Simulation summary

Compound & Case & Method & Nearest surface Ru distance from adsorbate C [angstrom] & Longest Ru–C bond in the adsorbed species [angstrom] & Maximum C-C bond length within the adsorbate [angstrom] & Intramolecular C–H bond length of the adsorbed species [angstrom] \\
\hline
Ru(C6H6)(tmm) adsorbed on Ru(0001) precovered with 10.1 O per nm² & 1.59 nm² cell, tmm: trimethylenemethane & rev-vdW-DF2 & 2.21 & 2.31 & 1.48 & 1.15 \\